Calculated properties

* magnesium oxide, complex formed by Li substituting for Mg and N substituting for O (Li_{Mg}–N_{O}), charge 0, spin 1, about C2v symmetry, nucleus: Mg with 5 O at 2.00 to 2.09 Å and 1 N at 2.25 Å, 2.25 Å from the atom with the most spin: HSE06 quadrupole coupling eQVzz/h of ²⁵Mg 4.22 MHz, field-gradient asymmetry η 0.02, net spin on the atom (in its Voronoi cell) 0.025 electrons, net p spin on the atom (in its PAW sphere) 0.004 electrons, net d spin on the atom (in its PAW sphere) 0.004 electrons